DFT results

When ZrTiO4 (C2/m) (-0.75% biaxial strain in the (010) plane) is calculated with PET-OMat-S (machine-learned potential), the strain-induced change in total energy is 1.484 meV per atom and the direction-averaged in-plane stress σip (positive for tension) is -2.342 GPa. When a 2D form of HfS5SeSn2 (-1.5% equibiaxial in-plane strain) is calculated with SCAN (remark: doubtful), the EA is 5.5 eV.